Computed values

amorphous multicomponent oxide with In, Ga and Zn cations in a mole ratio of 10:1:1, H atom (neighbours In at 1.87 Å (which has 4 O), In at 1.95 Å (4 O); nearest O at 2.76 and 2.82 Å) at an O vacancy holding one H (charge 0; as H on metal; the missing O was bonded to 4 In; nearest metals In at 1.9 Å, In at 2.3 Å, Zn at 2.6 Å, In at 2.8 Å and In at 2.9 Å); LAK on r2SCAN geometries (remark: a learned potential made the glass; it may ionize in a larger cell; this form is never the stable one in HSE06); l = 0 component of the spin population in the atom's PAW augmentation sphere 0.007 electrons
low-density amorphous InGaZnO₄ (5.53 g/cm³), O atom (neighbours Ga at 1.81 Å (which has 4 O), Zn at 1.90 Å (4 O), Zn at 1.93 Å (4 O); 3.65 Å from the defect) at an O vacancy holding one H (charge 0; as H on metal; the missing O was bonded to 1 In, 2 Ga and 1 Zn; nearest metals Ga at 1.8 Å, In at 2.5 Å, Ga at 2.6 Å, Zn at 2.6 Å and Zn at 3.3 Å); HSE06 on r2SCAN geometries (remark: a learned potential made the glass; it may ionize in a larger cell; this form is never the stable one in HSE06); l = 0 component of the spin population in the atom's PAW augmentation sphere 0.007 electrons; p component of the local spin magnetization in the PAW sphere 0.050 electrons
a-In-Zn-O (cation ratio In:Zn = 1:1), In atom (neighbours O at 2.04, 2.07, 2.30 and 2.43 Å; nearest metal Zn at 2.80 Å; 1.98 Å from the defect) with the most spin in its sphere at an O vacancy (charge +1; the missing O was bonded to 1 In and 2 Zn; nearest metals Zn at 1.8 Å, In at 2.0 Å, Zn at 2.3 Å, Zn at 3.4 Å and Zn at 3.5 Å); LAK on r2SCAN geometries (remark: a learned potential made the glass; this form is never the stable one in HSE06); l = 0 component of the spin population in the atom's PAW augmentation sphere 0.111 electrons; p component of the local spin magnetization in the PAW sphere 0.097 electrons; d-orbital spin population in the atom's PAW sphere -0.001 electrons
amorphous multicomponent oxide with In, Ga and Zn cations in a mole ratio of 1:3:6, Zn atom (neighbours O at 1.93, 1.99, 2.00 and 2.24 Å; H at 1.70 Å; nearest metal Zn at 2.78 Å; 1.7 Å from the defect) at interstitial H (charge 0; as H on metal; nearest metals Zn at 1.7 Å, Zn at 1.7 Å, Zn at 2.6 Å, Zn at 3.3 Å and Ga at 3.4 Å); HSE06 on r2SCAN geometries (remark: a learned potential made the glass; the structure isn't a minimum in HSE06; this form is never the stable one in HSE06); l = 0 component of the spin population in the atom's PAW augmentation sphere -0.015 electrons; p component of the local spin magnetization in the PAW sphere -0.010 electrons; d-orbital spin population in the atom's PAW sphere 0.070 electrons
amorphous multicomponent oxide with In, Ga and Zn cations in a mole ratio of 2:1:1, O atom (neighbours Zn at 1.96 Å (which has 4 O), In at 2.19 Å (5 O), In at 2.20 Å (6 O), In at 2.23 Å (6 O); 2.37 Å from the defect) at interstitial H (charge 0; as H on metal; nearest metals Zn at 1.7 Å, In at 2.5 Å, Ga at 2.6 Å, In at 2.7 Å and In at 2.7 Å); HSE06 on r2SCAN geometries (remark: a learned potential made the glass; this form is never the stable one in HSE06); l = 0 component of the spin population in the atom's PAW augmentation sphere 0.005 electrons; p component of the local spin magnetization in the PAW sphere 0.160 electrons
a-In-Zn-O (cation ratio In:Zn = 2:1), In atom (neighbours O at 2.08, 2.08, 2.10 and 2.24 Å; nearest metal Zn at 3.18 Å; 1.9 Å from the defect) with the most spin in its sphere at an O vacancy (charge +1; the missing O was bonded to 3 In; nearest metals In at 1.9 Å, In at 2.1 Å, In at 2.2 Å, Zn at 3.5 Å and Zn at 3.6 Å); HSE06 on r2SCAN geometries (remark: a learned potential made the glass; the structure isn't a minimum in HSE06; it may ionize in a larger cell; this form is never the stable one in HSE06); l = 0 component of the spin population in the atom's PAW augmentation sphere 0.077 electrons; p component of the local spin magnetization in the PAW sphere 0.051 electrons; d-orbital spin population in the atom's PAW sphere 0.009 electrons
a-In-Ga-O (cation ratio In:Ga = 1:5), O atom (neighbours Ga at 1.83 Å (which has 4 O), Ga at 1.86 Å (3 O), In at 2.15 Å (6 O); 2.68 Å from the defect) at an O vacancy (charge +1; the missing O was bonded to 3 Ga; nearest metals Ga at 1.8 Å, Ga at 2.2 Å, Ga at 2.2 Å, Ga at 2.7 Å and Ga at 3.4 Å); HSE06 on r2SCAN geometries (remark: a learned potential made the glass; this form is never the stable one in HSE06); l = 0 component of the spin population in the atom's PAW augmentation sphere 0.008 electrons; p component of the local spin magnetization in the PAW sphere 0.049 electrons
a-In-Ga-O (cation ratio In:Ga = 1:2), O atom (neighbours Ga at 1.81 Å (which has 3 O), Ga at 1.98 Å (6 O), In at 2.02 Å (6 O); 3.26 Å from the defect) at an O vacancy (charge +1; the missing O was bonded to 2 In and 1 Ga; nearest metals Ga at 1.9 Å, In at 2.1 Å, In at 2.7 Å, Ga at 3.5 Å and Ga at 3.5 Å); LAK on r2SCAN geometries (remark: a learned potential made the glass; this form is never the stable one in HSE06); l = 0 component of the spin population in the atom's PAW augmentation sphere 0.003 electrons; p component of the local spin magnetization in the PAW sphere 0.060 electrons
non-crystalline In₂O₃, O atom (neighbours In at 2.15 Å (which has 6 O), In at 2.18 Å (5 O), In at 2.23 Å (4 O), In at 2.43 Å (5 O); 2.9 Å from the defect) at an O vacancy (charge +1; the missing O was bonded to 3 In; nearest metals In at 1.9 Å, In at 2.0 Å, In at 2.9 Å, In at 3.6 Å and In at 3.7 Å); HSE06 on r2SCAN geometries (remark: a learned potential made the glass; it may ionize in a larger cell; this form is never the stable one in HSE06); l = 0 component of the spin population in the atom's PAW augmentation sphere 0.006 electrons; p component of the local spin magnetization in the PAW sphere 0.043 electrons
amorphous multicomponent oxide with In, Ga and Zn cations in a mole ratio of 4:1:1, In atom (neighbours O at 2.10, 2.11, 2.11, 2.20 and 2.35 Å; nearest metal In at 3.08 Å; 2.36 Å from the defect) at an O vacancy (charge +1; the missing O was bonded to 1 In, 1 Ga and 2 Zn; nearest metals Ga at 1.7 Å, Zn at 2.3 Å, In at 2.4 Å, Zn at 2.5 Å and Zn at 3.3 Å); HSE06 on r2SCAN geometries (remark: a learned potential made the glass; it may ionize in a larger cell; this form is never the stable one in HSE06); l = 0 component of the spin population in the atom's PAW augmentation sphere 0.016 electrons; p component of the local spin magnetization in the PAW sphere 0.019 electrons; d-orbital spin population in the atom's PAW sphere 0.007 electrons
non-crystalline Ga₂O₃, Ga atom (neighbours O at 1.80, 1.90 and 1.91 Å; H at 1.92 Å; nearest metal Ga at 2.77 Å; 1.62 Å from the defect) with the most spin in its sphere at an O vacancy holding one H (charge 0; as H on metal; the missing O was bonded to 4 Ga; nearest metals Ga at 1.6 Å, Ga at 2.0 Å, Ga at 2.2 Å, Ga at 2.2 Å and Ga at 3.3 Å); LAK on r2SCAN geometries (remark: a learned potential made the glass; it may ionize in a larger cell; this form is never the stable one in HSE06); l = 0 component of the spin population in the atom's PAW augmentation sphere 0.103 electrons; p component of the local spin magnetization in the PAW sphere 0.089 electrons; d-orbital spin population in the atom's PAW sphere 0.006 electrons
amorphous multicomponent oxide with In, Ga and Zn cations in a mole ratio of 3:2:1, In atom (neighbours O at 2.08, 2.11, 2.12 and 2.18 Å; nearest metal Zn at 2.96 Å; 2.19 Å from the defect) with the most spin in its sphere at an O vacancy holding one H (charge 0; as H on metal; the missing O was bonded to 1 In, 1 Ga and 1 Zn; nearest metals Zn at 1.9 Å, Ga at 1.9 Å, In at 2.2 Å, Ga at 3.3 Å and Ga at 3.8 Å); HSE06 on r2SCAN geometries (remark: a learned potential made the glass; this form is never the stable one in HSE06); l = 0 component of the spin population in the atom's PAW augmentation sphere 0.081 electrons; p component of the local spin magnetization in the PAW sphere 0.058 electrons; d-orbital spin population in the atom's PAW sphere 0.011 electrons